Computed values

an MFM capacitor at V = 0 (film: Pca21 Hf0.5Zr0.5O2 (111), both electrodes: Ru (0001)) (6 cation planes thick, ordered alloy, hcp Ru strained to fit the film, abrupt single-domain model, polarization counted from cubic fluorite, polarized from bottom to top, with one O vacancy in the outermost layer at the bottom interface, one per 45 Å², neutral cell) was studied in r²SCAN+rVV10 (remark: not checked against measurements), where its distance from the removed atom's site to the nearest zirconium after ionic relaxation equals 2.08 Å, its distance from the removed atom's site to the nearest ruthenium after ionic relaxation equals 1.79 Å, its distance from the removed atom's site to the nearest oxygen after ionic relaxation equals 2.20 Å and its distance from the removed atom's site to the nearest hafnium after ionic relaxation equals 2.04 Å.